According to r2SCAN, with the LDA for the positron, Ca$_{2}$Zr$_{3}$Ge$_{4}$ (P4$_{1}$2$_{1}$2) has a positron bulk lifetime τ$_{b}$ of 183 ps.
At the r2SCAN, with the LDA for the positron level, Ag$_{3}$F$_{5}$ (C2/m) shows a positron bulk lifetime τ$_{b}$ of 182 ps.
At the r2SCAN, with the LDA for the positron level, LaTaNi2Si2 (P-6m2) shows a positron bulk lifetime τ$_{b}$ of 163 ps.